compound; space group; system; theory; remark; result
the gas-phase reaction Si(CH3)3(N(CH3)2) + Si(OH)(OSiH3)3 → Si(OH)(CH3)3 + Si(OSiH3)3(N(CH3)2); -; "second reactant: a molecular model of a lone silanol; surface modeled: silica"; transition-state theory with Eckart tunneling on r2SCAN-D4//ωB97X-D3(BJ); "not checked against measurements; part of the path wasn't followed, so the barrier may be higher"; "log10 of the high-pressure-limit rate constant (cm³ molecule⁻¹ s⁻¹) at 100 °C -30.6; log10 of the high-pressure-limit rate constant (cm³ molecule⁻¹ s⁻¹) at 200 °C -28.2; log10 of the high-pressure-limit rate constant (cm³ molecule⁻¹ s⁻¹) at 300 °C -26.6; log10 of the high-pressure-limit rate constant (cm³ molecule⁻¹ s⁻¹) at 400 °C -25.5"
RhPb; P6/mmm; r2SCAN structure; r2SCAN with spin–orbit coupling + Boltzmann transport with a constant mean free path; not checked against measurements; "[ρ(B) − ρ(0)]/ρ(0) (orbital, B ⊥ J, mean of three axes, Bλ = 100 T nm) 0.67 %; [ρ(B) − ρ(0)]/ρ(0) (orbital, B ⊥ J, mean of three axes, Bλ = 1000 T nm) 22 %; relative resistivity change from orbital motion in a longitudinal magnetic field, averaged over three axes at Bℓ = 100 T nm 0.28 %; relative resistivity change from orbital motion in a longitudinal magnetic field, averaged over three axes at Bℓ = 1000 T nm 11 %"